1. Y6WO12 (space group R-3): DFT (r2SCAN) sum of the elastic compliance constants s$_{11}$ and s$_{12}$ at 0 K 3.44 1/TPa, elastic compliance S$_{13}$ at 0 K -1.23 1/TPa, elastic compliance S$_{33}$ at 0 K 4.62 1/TPa
2. CuAu-ordered CuInS2 (space group P-4m2): DFT (r2SCAN) sum of the elastic compliance constants s$_{11}$ and s$_{12}$ at 0 K 12.6 1/TPa, elastic compliance S$_{13}$ at 0 K -8.29 1/TPa, elastic compliance S$_{33}$ at 0 K 21.7 1/TPa
3. orthorhombic Mo$_2$C: DFT (r2SCAN) elastic compliance S$_{11}$ at 0 K 3.20 1/TPa, elastic compliance S$_{22}$ at 0 K 2.67 1/TPa, elastic compliance S$_{33}$ at 0 K 2.67 1/TPa, elastic compliance S$_{12}$ at 0 K -1.07 1/TPa, elastic compliance S$_{13}$ at 0 K -1.11 1/TPa, elastic compliance S$_{23}$ at 0 K -0.44 1/TPa
4. Ba$_3$Rh(CN)$_3$ (space group P6$_3$/m): DFT (r2SCAN) sum of the elastic compliance constants s$_{11}$ and s$_{12}$ at 0 K 7.65 1/TPa, elastic compliance S$_{13}$ at 0 K -1.44 1/TPa, elastic compliance S$_{33}$ at 0 K 9.95 1/TPa
5. CaZn (space group Cmcm): DFT (r2SCAN) elastic compliance S$_{11}$ at 0 K 52.5 1/TPa, elastic compliance S$_{22}$ at 0 K 44.1 1/TPa, elastic compliance S$_{33}$ at 0 K 29.6 1/TPa, elastic compliance S$_{12}$ at 0 K -23.1 1/TPa, elastic compliance S$_{13}$ at 0 K -14.4 1/TPa, elastic compliance S$_{23}$ at 0 K -10.6 1/TPa
6. Mo$_3$B$_2$ (space group P4/mbm): DFT (r2SCAN) sum of the elastic compliance constants s$_{11}$ and s$_{12}$ at 0 K 1.71 1/TPa, elastic compliance S$_{13}$ at 0 K -0.64 1/TPa, elastic compliance S$_{33}$ at 0 K 2.41 1/TPa
7. ordered Ge$_{0.5}$Si$_{0.5}$O$_2$ (space group P3$_1$21): DFT (r2SCAN) sum of the elastic compliance constants s$_{11}$ and s$_{12}$ at 0 K 11.8 1/TPa, elastic compliance S$_{13}$ at 0 K -2.35 1/TPa, elastic compliance S$_{33}$ at 0 K 9.99 1/TPa
8. Ti3Sn (space group Cmcm): DFT (r2SCAN) elastic compliance S$_{11}$ at 0 K 5.78 1/TPa, elastic compliance S$_{22}$ at 0 K 7.30 1/TPa, elastic compliance S$_{33}$ at 0 K 6.03 1/TPa, elastic compliance S$_{12}$ at 0 K -1.71 1/TPa, elastic compliance S$_{13}$ at 0 K -1.00 1/TPa, elastic compliance S$_{23}$ at 0 K -2.21 1/TPa